Relaxed structures from a DFT study of Ru(chd)(CO)3 adsorbed on Ru(10-15) precovered with 5.9 O per nm²

They can include metastable forms and reference structures, such as a clean host or a free molecule. Learned potentials proposed many of the starting structures, and made any amorphous part.

A slab (C9H8O13Ru101), relaxed in rev-vdW-DF2 with the first 50 atoms held:
131
Lattice="14.2115 0 0 -6.4626 11.9131 0 0 0 27.5" pbc="T T F"
Ru 7.378 0.919 6
Ru 6.086 3.301 6
Ru 4.793 5.684 6
Ru 3.501 8.067 6
Ru 2.208 10.449 6
Ru 0.273 0.148 6.134
Ru -1.02 2.53 6.134
Ru -2.312 4.913 6.134
Ru -3.605 7.296 6.134
Ru -4.897 9.678 6.134
Ru 4.793 1.058 6.803
Ru 3.501 3.441 6.803
Ru 2.208 5.824 6.803
Ru 0.916 8.206 6.803
Ru -0.377 10.589 6.803
Ru 11.899 0.287 6.937
Ru 10.607 2.67 6.937
Ru 9.314 5.053 6.937
Ru 8.022 7.435 6.937
Ru 6.729 9.818 6.937
Ru 2.208 1.198 7.607
Ru 0.916 3.581 7.607
Ru -0.377 5.963 7.607
Ru -1.669 8.346 7.607
Ru -2.962 10.729 7.607
Ru 9.314 0.427 7.741
Ru 8.022 2.81 7.741
Ru 6.729 5.192 7.741
Ru 5.437 7.575 7.741
Ru 4.144 9.957 7.741
Ru -0.377 1.338 8.41
Ru -1.669 3.72 8.41
Ru -2.962 6.103 8.41
Ru -4.254 8.485 8.41
Ru -5.547 10.868 8.41
Ru 6.729 0.567 8.544
Ru 5.437 2.949 8.544
Ru 4.144 5.332 8.544
Ru 2.852 7.714 8.544
Ru 1.559 10.097 8.544
Ru 11.25 1.477 9.214
Ru 9.957 3.86 9.214
Ru 8.665 6.242 9.214
Ru 7.372 8.625 9.214
Ru 6.08 11.008 9.214
Ru 4.144 0.706 9.348
Ru 2.852 3.089 9.348
Ru 1.559 5.471 9.348
Ru 0.267 7.854 9.348
Ru -1.026 10.237 9.348
Ru 8.662 1.62 9.991
Ru 7.377 4.003 10.022
Ru 6.077 6.374 10.03
Ru 4.79 8.763 10.021
Ru 3.494 11.154 9.999
Ru 1.576 0.847 10.132
Ru 0.267 3.231 10.143
Ru -1.008 5.601 10.136
Ru -2.342 7.992 10.099
Ru -3.621 10.375 10.131
Ru 6.084 1.742 10.796
Ru 4.788 4.149 10.775
Ru 3.495 6.516 10.789
Ru 2.164 8.902 10.813
Ru 0.876 11.267 10.776
Ru 13.166 0.992 10.938
Ru 11.857 3.382 10.921
Ru 7.986 10.473 10.925
Ru 10.54 5.71 10.988
Ru 9.265 8.132 10.976
Ru 3.509 1.893 11.606
Ru 2.159 4.269 11.643
Ru 0.909 6.643 11.608
Ru -1.666 11.433 11.609
Ru 10.619 1.136 11.683
Ru -0.367 9.042 11.659
Ru 9.325 3.455 11.812
Ru 7.994 5.889 11.775
Ru 6.732 8.275 11.806
Ru 5.367 10.667 11.785
Ru 0.907 1.988 12.338
Ru -1.708 6.774 12.33
Ru -0.325 4.462 12.364
Ru -3.065 9.198 12.392
Ru -4.211 11.585 12.431
Ru 8.011 1.27 12.48
Ru 2.878 10.774 12.46
Ru 4.202 8.477 12.599
Ru 5.369 6.136 12.652
Ru 6.755 3.552 12.756
Ru 7.324 11.784 13.097
Ru 12.576 2.117 13.18
Ru 4.199 3.848 13.23
Ru 9.896 6.979 13.215
Ru 8.795 9.342 13.249
Ru 5.535 1.383 13.312
Ru 11.249 4.632 13.302
Ru 2.902 6.056 13.302
O -1.459 8.478 13.302
Ru 0.345 11.056 13.284
Ru 1.638 8.498 13.386
O 7.071 5.426 13.486
O 8.51 2.89 13.568
O 5.839 7.83 13.587
O 4.442 10.242 13.58
O -1.306 3.899 14.008
C 3.084 0.169 14.241
O 9.89 5.376 14.299
O 5.587 3.088 14.405
C 12.478 0.615 14.537
O 0.749 9.783 14.544
O 2 7.011 14.588
O 4.16 0.528 14.711
Ru -5.134 11.732 14.946
H 8.078 7.365 15.051
C 8.687 8.274 15.176
H 6.811 9.403 15.242
O 11.97 0.296 15.549
C 7.882 9.446 15.464
H -2.932 9.699 15.462
H -3.569 7.38 15.642
C 1.28 1.408 15.916
C -4.285 8.113 16.051
C -3.547 9.423 16.337
O 1.252 2.412 16.497
C 8.318 10.399 16.463
C -4.505 10.53 16.73
H 9.573 7.669 17.003
H 7.563 10.934 17.044
H -2.827 9.267 17.157
H -4.204 11.18 17.553

A slab (C9H8O13Ru101), relaxed in rev-vdW-DF2 with the first 50 atoms held:
131
Lattice="14.2115 0 0 -6.4626 11.9131 0 0 0 27.5" pbc="T T F"
Ru 7.378 0.919 6
Ru 6.086 3.301 6
Ru 4.793 5.684 6
Ru 3.501 8.067 6
Ru 2.208 10.449 6
Ru 0.273 0.148 6.134
Ru -1.02 2.53 6.134
Ru -2.312 4.913 6.134
Ru -3.605 7.296 6.134
Ru -4.897 9.678 6.134
Ru 4.793 1.058 6.803
Ru 3.501 3.441 6.803
Ru 2.208 5.824 6.803
Ru 0.916 8.206 6.803
Ru -0.377 10.589 6.803
Ru 11.899 0.287 6.937
Ru 10.607 2.67 6.937
Ru 9.314 5.053 6.937
Ru 8.022 7.435 6.937
Ru 6.729 9.818 6.937
Ru 2.208 1.198 7.607
Ru 0.916 3.581 7.607
Ru -0.377 5.963 7.607
Ru -1.669 8.346 7.607
Ru -2.962 10.729 7.607
Ru 9.314 0.427 7.741
Ru 8.022 2.81 7.741
Ru 6.729 5.192 7.741
Ru 5.437 7.575 7.741
Ru 4.144 9.957 7.741
Ru -0.377 1.338 8.41
Ru -1.669 3.72 8.41
Ru -2.962 6.103 8.41
Ru -4.254 8.485 8.41
Ru -5.547 10.868 8.41
Ru 6.729 0.567 8.544
Ru 5.437 2.949 8.544
Ru 4.144 5.332 8.544
Ru 2.852 7.714 8.544
Ru 1.559 10.097 8.544
Ru 11.25 1.477 9.214
Ru 9.957 3.86 9.214
Ru 8.665 6.242 9.214
Ru 7.372 8.625 9.214
Ru 6.08 11.008 9.214
Ru 4.144 0.706 9.348
Ru 2.852 3.089 9.348
Ru 1.559 5.471 9.348
Ru 0.267 7.854 9.348
Ru -1.026 10.237 9.348
Ru 8.668 1.612 10.014
Ru 7.376 4.006 10.019
Ru 6.059 6.379 10.012
Ru 4.8 8.759 10.008
Ru 3.499 11.15 10.003
Ru 1.58 0.857 10.132
Ru 0.268 3.233 10.149
Ru -1.01 5.625 10.144
Ru -2.302 7.979 10.114
Ru -3.61 10.391 10.104
Ru 6.082 1.748 10.78
Ru 4.764 4.127 10.796
Ru 3.497 6.516 10.799
Ru 2.215 8.919 10.778
Ru 0.877 11.273 10.797
Ru 13.156 0.965 10.937
Ru 11.865 3.361 10.936
Ru 10.56 5.721 10.914
Ru 9.312 8.139 10.943
Ru 7.956 10.495 10.914
Ru 2.161 4.237 11.598
Ru 0.879 6.644 11.631
Ru -0.415 9.021 11.61
Ru -1.719 11.416 11.579
Ru 10.618 1.126 11.73
Ru 3.469 1.88 11.657
Ru 8.062 5.883 11.765
Ru 6.739 8.299 11.772
Ru 5.417 10.622 11.831
Ru 9.274 3.495 11.856
Ru -2.934 9.211 12.289
Ru -4.279 11.521 12.346
Ru 0.951 2.056 12.362
Ru -0.324 4.455 12.368
Ru -1.713 6.833 12.371
Ru 8.02 1.301 12.502
Ru 6.73 3.565 12.52
Ru 5.402 5.989 12.509
Ru 2.887 10.829 12.468
Ru 4.055 8.467 12.689
Ru 12.528 2.176 13.141
Ru 11.261 4.617 13.173
O 6.992 6.857 13.179
Ru 9.977 7.044 13.218
Ru 1.568 8.499 13.23
Ru 8.752 9.299 13.21
Ru 7.421 11.697 13.175
Ru 4.186 3.778 13.293
Ru 2.852 6.276 13.302
Ru 5.403 1.435 13.352
Ru 0.36 10.924 13.366
O 8.345 2.984 13.605
O 4.49 10.254 13.574
O -0.019 1.549 14.038
O -1.294 3.921 14.024
O -2.569 6.34 14.119
O -5.135 11.077 14.117
O -2.323 9.703 14.277
C -1.413 10.521 14.307
O 3.083 7.948 14.422
O 3.286 4.821 14.516
O 9.376 8.179 14.634
C 1.302 11.197 15.095
C 5.482 2.047 15.194
Ru -0.722 11.807 15.604
O 2.238 11.216 15.805
O 5.539 2.892 16.02
H -3.844 10.478 16.115
H -2.384 8.706 16.467
H 3.227 0.92 16.688
C 3.881 0.08 16.944
H -0.003 9.287 16.868
C -0.785 10.033 17.045
C -3.231 10.641 17.012
C -2.196 9.516 17.185
C 5.083 0.377 17.631
C -0.4 11.244 17.672
H -3.943 10.659 17.859
H 5.324 1.384 17.973
H 0.607 11.422 18.052
H -2.273 9.061 18.189

A slab (C9H8O13Ru101), relaxed in rev-vdW-DF2 with the first 50 atoms held:
131
Lattice="14.2115 0 0 -6.4626 11.9131 0 0 0 27.5" pbc="T T F"
Ru 7.378 0.919 6
Ru 6.086 3.301 6
Ru 4.793 5.684 6
Ru 3.501 8.067 6
Ru 2.208 10.449 6
Ru 0.273 0.148 6.134
Ru -1.02 2.53 6.134
Ru -2.312 4.913 6.134
Ru -3.605 7.296 6.134
Ru -4.897 9.678 6.134
Ru 4.793 1.058 6.803
Ru 3.501 3.441 6.803
Ru 2.208 5.824 6.803
Ru 0.916 8.206 6.803
Ru -0.377 10.589 6.803
Ru 11.899 0.287 6.937
Ru 10.607 2.67 6.937
Ru 9.314 5.053 6.937
Ru 8.022 7.435 6.937
Ru 6.729 9.818 6.937
Ru 2.208 1.198 7.607
Ru 0.916 3.581 7.607
Ru -0.377 5.963 7.607
Ru -1.669 8.346 7.607
Ru -2.962 10.729 7.607
Ru 9.314 0.427 7.741
Ru 8.022 2.81 7.741
Ru 6.729 5.192 7.741
Ru 5.437 7.575 7.741
Ru 4.144 9.957 7.741
Ru -0.377 1.338 8.41
Ru -1.669 3.72 8.41
Ru -2.962 6.103 8.41
Ru -4.254 8.485 8.41
Ru -5.547 10.868 8.41
Ru 6.729 0.567 8.544
Ru 5.437 2.949 8.544
Ru 4.144 5.332 8.544
Ru 2.852 7.714 8.544
Ru 1.559 10.097 8.544
Ru 11.25 1.477 9.214
Ru 9.957 3.86 9.214
Ru 8.665 6.242 9.214
Ru 7.372 8.625 9.214
Ru 6.08 11.008 9.214
Ru 4.144 0.706 9.348
Ru 2.852 3.089 9.348
Ru 1.559 5.471 9.348
Ru 0.267 7.854 9.348
Ru -1.026 10.237 9.348
Ru 6.064 6.368 9.986
Ru 4.8 8.753 10.024
Ru 3.487 11.152 10.015
Ru 1.577 0.855 10.122
Ru 8.661 1.615 10.055
Ru 0.27 3.239 10.129
Ru 7.392 4.019 10.058
Ru -1.009 5.605 10.149
Ru -2.306 8 10.139
Ru -3.597 10.39 10.134
Ru 6.076 1.778 10.786
Ru 4.798 4.139 10.815
Ru 3.504 6.527 10.834
Ru 2.206 8.905 10.792
Ru 0.884 11.309 10.798
Ru 11.878 3.349 10.902
Ru 10.584 5.742 10.939
Ru 9.323 8.131 10.937
Ru 7.991 10.5 10.938
Ru 13.184 0.971 10.951
Ru 2.173 4.267 11.602
Ru 0.89 6.633 11.623
Ru -0.406 9.033 11.594
Ru -1.718 11.418 11.59
Ru 3.47 1.873 11.675
Ru 5.451 10.652 11.671
Ru 10.554 1.081 11.778
Ru 9.295 3.498 11.814
Ru 8.042 5.881 11.792
Ru 6.733 8.32 11.783
Ru 0.91 2.039 12.307
Ru -0.29 4.409 12.371
Ru -1.556 6.867 12.36
Ru -2.892 9.235 12.362
Ru -4.238 11.606 12.364
Ru 6.686 3.673 12.529
Ru 5.358 5.977 12.534
Ru 4.087 8.425 12.509
Ru 2.831 10.8 12.524
Ru 8.066 1.175 12.577
Ru 12.554 2.076 13.201
Ru 11.272 4.603 13.196
O 6.974 6.884 13.201
Ru 10.062 6.96 13.162
Ru 8.738 9.349 13.157
Ru 7.426 11.762 13.183
Ru 5.327 1.364 13.335
Ru 4.135 3.763 13.299
Ru 1.527 8.529 13.33
Ru 0.192 10.836 13.336
Ru 2.862 6.215 13.37
C 9.872 3.326 13.737
O 7.02 2.293 13.889
O -1.212 3.816 14.029
O -2.452 6.339 14.043
O -3.816 8.709 14.05
C 3.967 10.539 14.147
O -5.127 11.113 14.063
C 12.125 0.628 14.538
O 4.51 9.504 14.52
O -0.995 11.864 14.527
O 3.374 4.751 14.633
Ru 10.129 0.495 14.723
O 2.115 7.299 14.712
O 0.622 9.571 14.683
O 9.624 2.782 14.794
O 6.54 11.885 15.132
H 7.15 0.217 15.889
H 2.29 10.286 16.13
C 8.139 0.435 16.3
H 7.878 2.542 16.413
C 2.594 11.304 16.38
C 3.964 11.608 16.712
H 4.715 10.82 16.769
C 10.733 1.06 16.882
H 11.785 1.332 16.999
C 8.289 1.728 17.029
H 10.013 3.056 17.191
C 9.735 2.028 17.457
H 7.621 1.666 17.91
H 9.839 1.96 18.556

A slab (O10Ru100), relaxed in rev-vdW-DF2 with the first 50 atoms held:
110
Lattice="14.2115 0 0 -6.4626 11.9131 0 0 0 27.5" pbc="T T F"
Ru 7.378 0.919 6
Ru 6.086 3.301 6
Ru 4.793 5.684 6
Ru 3.501 8.067 6
Ru 2.208 10.449 6
Ru 0.273 0.148 6.134
Ru -1.02 2.53 6.134
Ru -2.312 4.913 6.134
Ru -3.605 7.296 6.134
Ru -4.897 9.678 6.134
Ru 4.793 1.058 6.803
Ru 3.501 3.441 6.803
Ru 2.208 5.824 6.803
Ru 0.916 8.206 6.803
Ru -0.377 10.589 6.803
Ru 11.899 0.287 6.937
Ru 10.607 2.67 6.937
Ru 9.314 5.053 6.937
Ru 8.022 7.435 6.937
Ru 6.729 9.818 6.937
Ru 2.208 1.198 7.607
Ru 0.916 3.581 7.607
Ru -0.377 5.963 7.607
Ru -1.669 8.346 7.607
Ru -2.962 10.729 7.607
Ru 9.314 0.427 7.741
Ru 8.022 2.81 7.741
Ru 6.729 5.192 7.741
Ru 5.437 7.575 7.741
Ru 4.144 9.957 7.741
Ru -0.377 1.338 8.41
Ru -1.669 3.72 8.41
Ru -2.962 6.103 8.41
Ru -4.254 8.485 8.41
Ru -5.547 10.868 8.41
Ru 6.729 0.567 8.544
Ru 5.437 2.949 8.544
Ru 4.144 5.332 8.544
Ru 2.852 7.714 8.544
Ru 1.559 10.097 8.544
Ru 11.25 1.477 9.214
Ru 9.957 3.86 9.214
Ru 8.665 6.242 9.214
Ru 7.372 8.625 9.214
Ru 6.08 11.008 9.214
Ru 4.144 0.706 9.348
Ru 2.852 3.089 9.348
Ru 1.559 5.471 9.348
Ru 0.267 7.854 9.348
Ru -1.026 10.237 9.348
Ru 8.666 1.613 10.018
Ru 7.381 4.019 10.033
Ru 6.06 6.371 9.981
Ru 4.807 8.762 10.028
Ru 3.5 11.156 10.024
Ru 1.581 0.846 10.122
Ru 0.275 3.237 10.123
Ru -1.004 5.608 10.141
Ru -2.303 8.003 10.141
Ru -3.604 10.388 10.142
Ru 6.083 1.775 10.777
Ru 4.802 4.136 10.81
Ru 3.488 6.523 10.819
Ru 2.203 8.91 10.795
Ru 0.909 11.299 10.819
Ru 13.182 0.976 10.922
Ru 11.878 3.357 10.921
Ru 10.576 5.753 10.937
Ru 9.319 8.14 10.94
Ru 7.984 10.492 10.931
Ru 2.174 4.265 11.6
Ru 0.883 6.637 11.641
Ru -0.406 9.026 11.619
Ru -1.719 11.418 11.603
Ru 3.478 1.873 11.682
Ru 9.336 3.518 11.714
Ru 5.401 10.646 11.742
Ru 10.561 1.102 11.755
Ru 8.046 5.865 11.788
Ru 6.725 8.322 11.781
Ru 0.921 2.039 12.291
Ru -0.315 4.401 12.361
Ru -1.611 6.827 12.368
Ru -2.889 9.236 12.37
Ru -4.251 11.615 12.374
Ru 8.091 1.222 12.523
Ru 6.712 3.679 12.511
Ru 5.362 5.985 12.52
Ru 4.083 8.435 12.473
Ru 2.815 10.803 12.476
Ru 12.557 2.066 13.117
Ru 11.261 4.58 13.141
Ru 7.327 11.784 13.122
O 6.982 6.884 13.191
Ru 10.026 6.957 13.156
Ru 8.707 9.373 13.161
Ru 5.379 1.386 13.324
Ru 4.155 3.768 13.296
Ru 1.609 8.566 13.348
Ru 2.886 6.219 13.364
Ru 0.251 10.875 13.352
O 7.131 2.312 13.864
O -1.291 3.783 13.995
O -3.841 8.722 14.036
O -2.522 6.3 14.062
O -5.256 11.178 14.051
O 5.574 0.005 14.539
O 3.373 4.741 14.618
O 2.257 7.362 14.717
O 0.824 9.681 14.699
